Simulation summary

At the r2SCAN+rVV10 level, CsTl3In2I6 in C2/m, no. 12 shows a formation energy from the elements of -0.78 eV per atom.
At the r2SCAN meta-GGA level, LaMgPd2Ge2 in P-3m1 shows a volume per atom of 19.5 Å³/atom.
According to r2SCAN meta-GGA, Cu4InP10 in R3m, no. 160 has a n(P 3p) per atom summed over filled states of 3.6 and a normalized first moment of the occupied P 3p projected density of states about EF of -4.17 eV.
According to r2SCAN shifted to the HSE06 gap, Rb3NpO4 in P2/c, no. 13 has a direct optical absorption onset E_onset at 1 μm⁻¹ of 3.05 eV, a calculated blueshift of the absorption onset from the bandgap of 0.02 eV, a direct optical absorption onset E_onset at 10 μm⁻¹ of 3.54 eV, a direct absorption coefficient at 589 nm of 0.00 per μm and an ideal PCE at 0.5 μm absorber thickness (direct transitions only) of 3.5 %.